Computed values

rVV10 gives Ge2Al2S5 in P-3m1, #164 a formation energy from the elements of -0.8 eV per atom. SevenNet-0 (machine-learned potential) gives wurtzite SiGe in P63mc a B_0 of 77 GPa. revPBE gives VRuO4 in Cmmm, #65 a density of electronic states g(E) within roughly 0.2 eV on either side of the Fermi level of 0.568 states/eV per atom. DFT (PBEsol) predicts that GeSiCSn in Pmm2, #25 has a density of electronic states g(E) within roughly 0.2 eV on either side of the Fermi level of 0.288 states/eV per atom and an average Fermi velocity of 8.125 10⁵ m/s. DFT (PBE) gives WMoSSe3 in P3m1 (-0.75% biaxial strain in the (0001) plane) a calculated direct gap E_g,dir of 1.610 eV. DFT (PBE) gives Al4NiPt3 in R3, #146 (+2% [1-100] uniaxial strain) (remark: doubtful) a density of electronic states g(E) within roughly 0.2 eV on either side of the Fermi level of 0.191 states/eV per atom. optB86b-vdW predicts that cobalt in Fm-3m, #225 has a B_0 of 228 GPa. When it is measured, the bulk modulus is 187 GPa (fcc). DFT-LDA gives Cd4SnSeTe4 in R3m, #160 a formation energy from the elements of -0.3 eV per atom. DFT-LDA predicts that Pb3Si4C3Ge4 in R3m, #160 (remark: doubtful: it includes the strain energy of another functional's geometry) has a formation energy from the elements of 0.5 eV per atom. DFT (PBEsol) predicts that thallium metaphosphate in P-42_1c, #114 ([001] axis strained by +1%, remaining dimensions unchanged) has a directional harmonic mean hole mass ⟨1/m_h*⟩⁻¹ of 1.276 mₑ, a strain energy per atom of -0.078 meV/atom and a uniaxial stress σ (positive in tension) of 0.292 GPa. PET-MAD-S 1.6 (machine-learned potential) predicts that Nb4CN3 in P-3m1, #164 has an arithmetic mean of the Voigt and Reuss shear moduli of 186.6 GPa, a Young's modulus (Voigt–Reuss–Hill average) of 454.1 GPa, an elastic tensor component C11 of 517.0 GPa, an elastic tensor component C12 of 192.0 GPa, an elastic tensor component C13 of 87.26 GPa and an elastic tensor component C33 of 637.1 GPa. DFT (PBE) gives alpha-gallium arsenate in P3_121, #152 (-1.5% equibiaxial strain in (11-20)) a perpendicular strain ε_⊥ along the (11-20) normal of 1.269 %. SevenNet-0 (machine-learned potential) gives Ge2STe in Cm (+2% biaxial strain in the (001) plane) a strain energy per atom of 2.881 meV/atom and an average in-plane stress (σ_xx + σ_yy)/2 (tensile > 0) of 0.809 GPa. MS2 predicts that Sr2HfRuO6 in P4/mmm has a calculated E_gap of 0.0 eV. PBE0@PBE gives ZrHf2S6 in C2/m, #12 ((001) plane strained biaxially by -4.5%, remaining dimensions unchanged) a calculated E_gap of 1.7 eV. WC predicts that Cr2HfTiN4 in P2/m (+3.6% shear strain between [100] and [010]) has a net magnetization of 0.5 μB/atom. SevenNet-0 (machine-learned potential) gives ThNi2 in Fd-3m a B_0 of 126 GPa. BLYP predicts that KLaTi2O6 in I-42m has a V/N of 13 Å³/atom. rSCAN gives ScAlBi2 in R-3m a density of electronic states g(E) within roughly 0.2 eV on either side of the Fermi level of 0.486 states/eV per atom and an average Fermi velocity of 5.184 10⁵ m/s. DFT (PBE) gives InAlSiGeO7 in P1, #1 a formation energy from the elements of -2.2 eV per atom. DFT (PBE) predicts that Hf2CN in R-3m, #166 has a V/N of 12 Å³/atom. DFT (PBEsol) gives Nb2Ta4N3 in C2/m, #12 (remark: doubtful: it includes the strain energy of another functional's geometry) a formation energy from the elements of -1.1 eV per atom. HSE06@PBE gives cubic tungsten(VI) oxide (-1.6% equibiaxial strain in (111)) a calculated direct gap E_g,dir of 3.150 eV. As measured, unstrained WO3 (P21/c) has a smallest direct gap of 3.5 eV (direct optical gap, photoelectrochemical). DFT (PBEsol) predicts that Bi2Na2Se3S in Imm2, #44 has a calculated direct gap E_g,dir of 0.727 eV.